Simulation summary

We ran HISS on FrYS2 (space group R-3m, #166) and found that its single-crystal elastic constant C44 is 25.62 GPa, its Poisson's ratio (Voigt–Reuss–Hill average) is 0.249, its longitudinal wave speed c_L in a polycrystal is 3.990 km s⁻¹, its aggregate shear-wave velocity V_S is 2.307 km s⁻¹ and its θ_D from the mean sound velocity is 246.6 K.
When NiPdGe (space group P-62m, #189) is calculated with MACE-MPA-0 (machine-learned potential), the single-crystal elastic constant C44 is 57.79 GPa, the maximum phonon frequency at Γ (simulation cell) is 242.0 cm^-1, the energy of mixing ΔE_mix (reference states: Pd2Ge and Ni2Ge, both in space group P-62m) is 88.77 meV per atom, the Poisson's ratio (Voigt–Reuss–Hill average) is 0.409, the longitudinal wave speed c_L in a polycrystal is 4.407 km s⁻¹ and the aggregate shear-wave velocity V_S is 1.727 km s⁻¹.
We ran PET-MAD-S 1.6 (machine-learned potential) on ScTi4Rh5 (space group P4/mmm, #123) and found that its single-crystal elastic constant C44 is 50.31 GPa, its Poisson's ratio (Voigt–Reuss–Hill average) is 0.377, its longitudinal wave speed c_L in a polycrystal is 5.072 km s⁻¹, its aggregate shear-wave velocity V_S is 2.257 km s⁻¹ and its θ_D from the mean sound velocity is 306.0 K.
When HfZrPtAu (space group P4mm, #99) is calculated with PET-OMat-S (machine-learned potential), the single-crystal elastic constant C44 is 72.40 GPa, the energy of mixing ΔE_mix (reference states: HfZrAu2 and HfZrPt2, both in space group P4mm) is 29.64 meV per atom, the Poisson's ratio (Voigt–Reuss–Hill average) is 0.301, the longitudinal wave speed c_L in a polycrystal is 3.854 km s⁻¹, the aggregate shear-wave velocity V_S is 2.056 km s⁻¹ and the θ_D from the mean sound velocity is 254.8 K.
When Ba3Zr2PbO9 (space group P-3m1) is calculated with DFT-PBEsol, the single-crystal elastic constant C44 is 91.00 GPa, the Poisson's ratio (Voigt–Reuss–Hill average) is 0.262, the longitudinal wave speed c_L in a polycrystal is 6.108 km s⁻¹, the aggregate shear-wave velocity V_S is 3.468 km s⁻¹, the θ_D from the mean sound velocity is 466.2 K and the hole eff. mass (directional harmonic avg.) is 1.187 m0.
We ran PET-MAD-S 1.6+D3(BJ) (machine-learned potential) on Sc2CF2 (space group P-3m1) and found that its single-crystal elastic constant C44 is 59.95 GPa and its Poisson's ratio (Voigt–Reuss–Hill average) is 0.186.
When Co2Ni7 (space group P-31m, #162) is calculated with MACE-MPA-0 (machine-learned potential), the single-crystal elastic constant C44 is 90.48 GPa, the Poisson's ratio (Voigt–Reuss–Hill average) is 0.294, the longitudinal wave speed c_L in a polycrystal is 6.277 km s⁻¹, the aggregate shear-wave velocity V_S is 3.393 km s⁻¹ and the θ_D from the mean sound velocity is 507.7 K.
When MnFeCo2 (space group I-4m2, #119) is calculated with MEAM (force field), the single-crystal elastic constant C44 is 91.59 GPa and the Poisson's ratio (Voigt–Reuss–Hill average) is 0.347.
We ran PET-OMat-S (machine-learned potential) on Pd3NiCu2 (space group P4/mmm) and found that its single-crystal elastic constant C44 is 99.37 GPa and its Poisson's ratio (Voigt–Reuss–Hill average) is 0.393.
We ran rigid-ion Morse (force field) on Sc2SiO5 (space group I4_1/amd, #141) and found that its single-crystal elastic constant C44 is 110.5 GPa, its Poisson's ratio (Voigt–Reuss–Hill average) is 0.269, its longitudinal wave speed c_L in a polycrystal is 9.881 km s⁻¹, its aggregate shear-wave velocity V_S is 5.552 km s⁻¹ and its θ_D from the mean sound velocity is 795.7 K.
When MnCoAl (space group P4/nmm, #129) is calculated with MACE-MPA-0 (machine-learned potential), the single-crystal elastic constant C44 is 144.6 GPa, the Poisson's ratio (Voigt–Reuss–Hill average) is 0.255, the longitudinal wave speed c_L in a polycrystal is 6.610 km s⁻¹, the aggregate shear-wave velocity V_S is 3.790 km s⁻¹ and the θ_D from the mean sound velocity is 555.4 K.
When Ba2CaAu (space group R3m, #160) is calculated with PET-MAD-S 1.6 (machine-learned potential), the single-crystal elastic constant C44 is 4.94 GPa, the Poisson's ratio (Voigt–Reuss–Hill average) is 0.332, the longitudinal wave speed c_L in a polycrystal is 2.093 km s⁻¹, the aggregate shear-wave velocity V_S is 1.050 km s⁻¹ and the θ_D from the mean sound velocity is 96.92 K.
We ran MACE-MPA-0 (machine-learned potential) on TaWN (space group P4/nmm) and found that its single-crystal elastic constant C44 is 89.56 GPa, its Poisson's ratio (Voigt–Reuss–Hill average) is 0.359, its longitudinal wave speed c_L in a polycrystal is 5.150 km s⁻¹, its aggregate shear-wave velocity V_S is 2.413 km s⁻¹ and its θ_D from the mean sound velocity is 349.5 K.
When La3CSb (space group P63/mmc) is calculated with PET-MAD-S 1.6 (machine-learned potential), the single-crystal elastic constant C44 is 1.44 GPa, the Poisson's ratio (Voigt–Reuss–Hill average) is 0.364, the longitudinal wave speed c_L in a polycrystal is 2.813 km s⁻¹, the aggregate shear-wave velocity V_S is 1.301 km s⁻¹ and the θ_D from the mean sound velocity is 144.3 K.
When Hf3Nb3Sn2 (space group R-3, #148) is calculated with MACE-MPA-0 (machine-learned potential), the single-crystal elastic constant C44 is 61.42 GPa, the maximum phonon frequency at Γ (simulation cell) is 178.8 cm^-1, the Poisson's ratio (Voigt–Reuss–Hill average) is 0.284, the longitudinal wave speed c_L in a polycrystal is 4.120 km s⁻¹, the aggregate shear-wave velocity V_S is 2.263 km s⁻¹ and the θ_D from the mean sound velocity is 276.2 K.
When SrPt2CuGa (space group I-4m2) is calculated with SevenNet-0 (machine-learned potential), the single-crystal elastic constant C44 is 7.08 GPa, the Poisson's ratio (Voigt–Reuss–Hill average) is 0.443, the longitudinal wave speed c_L in a polycrystal is 3.265 km s⁻¹, the aggregate shear-wave velocity V_S is 1.045 km s⁻¹ and the θ_D from the mean sound velocity is 131.0 K.
When Sr2AgPdNi8 (space group P-6m2, #187) is calculated with MACE-MPA-0 (machine-learned potential), the single-crystal elastic constant C44 is 50.64 GPa, the maximum phonon frequency at Γ (simulation cell) is 247.5 cm^-1, the Poisson's ratio (Voigt–Reuss–Hill average) is 0.303, the longitudinal wave speed c_L in a polycrystal is 4.548 km s⁻¹, the aggregate shear-wave velocity V_S is 2.418 km s⁻¹ and the θ_D from the mean sound velocity is 319.6 K.
When TlGaSe2 (space group I4/mcm) is calculated with DFT-PBEsol, the single-crystal elastic constant C44 is 15.29 GPa, the Poisson's ratio (Voigt–Reuss–Hill average) is 0.286, the longitudinal wave speed c_L in a polycrystal is 2.792 km s⁻¹, the aggregate shear-wave velocity V_S is 1.528 km s⁻¹ and the θ_D from the mean sound velocity is 172.9 K.
As measured, Ti0.25Nb0.75 (alloy, Im-3m) has a Debye temperature of 254 K (calorimetric, low-temperature specific heat). When TiNb3 (space group Fm-3m) is calculated with DFT-PBEsol, the single-crystal elastic constant C44 is 16.98 GPa, the Poisson's ratio (Voigt–Reuss–Hill average) is 0.427, the longitudinal wave speed c_L in a polycrystal is 4.994 km s⁻¹, the aggregate shear-wave velocity V_S is 1.782 km s⁻¹ and the θ_D from the mean sound velocity is 233.6 K.
We ran MACE-MPA-0 (machine-learned potential) on BaZnAl3 (space group I-4m2, #119) and found that its single-crystal elastic constant C44 is 30.04 GPa, its Poisson's ratio (Voigt–Reuss–Hill average) is 0.266, its longitudinal wave speed c_L in a polycrystal is 4.615 km s⁻¹, its aggregate shear-wave velocity V_S is 2.604 km s⁻¹ and its θ_D from the mean sound velocity is 301.4 K.
We ran EAM (force field) on Co12NiPd3 (space group P-6m2, #187) and found that its single-crystal elastic constant C44 is 52.86 GPa, its maximum phonon frequency at Γ (simulation cell) is 303.8 cm^-1, its energy of mixing ΔE_mix (reference states: Co3Ni and Co3Pd, both in space group P-6m2) is 3.770 meV per atom, its Poisson's ratio (Voigt–Reuss–Hill average) is 0.355, its longitudinal wave speed c_L in a polycrystal is 5.184 km s⁻¹ and its aggregate shear-wave velocity V_S is 2.456 km s⁻¹.
We ran PET-OMAD-S (machine-learned potential) on GaB4As4Sb (space group I-4) and found that its single-crystal elastic constant C44 is 96.65 GPa, its maximum phonon frequency at Γ (simulation cell) is 645.5 cm^-1, its Poisson's ratio (Voigt–Reuss–Hill average) is 0.207, its theoretical Vickers hardness (H_v, empirical model) is 12.19 GPa, its longitudinal wave speed c_L in a polycrystal is 6.261 km s⁻¹ and its aggregate shear-wave velocity V_S is 3.807 km s⁻¹.
We ran SevenNet-0 (machine-learned potential) on MgLa2Y (space group P4mm, #99) and found that its single-crystal elastic constant C44 is 4.48 GPa, its Poisson's ratio (Voigt–Reuss–Hill average) is 0.434, its longitudinal wave speed c_L in a polycrystal is 2.740 km s⁻¹, its aggregate shear-wave velocity V_S is 0.938 km s⁻¹ and its θ_D from the mean sound velocity is 99.33 K.
We ran MACE-MPA-0 (machine-learned potential) on MoRhPt (space group I4mm) and found that its single-crystal elastic constant C44 is 139.1 GPa, its Poisson's ratio (Voigt–Reuss–Hill average) is 0.297, its longitudinal wave speed c_L in a polycrystal is 5.410 km s⁻¹, its aggregate shear-wave velocity V_S is 2.904 km s⁻¹ and its θ_D from the mean sound velocity is 389.8 K.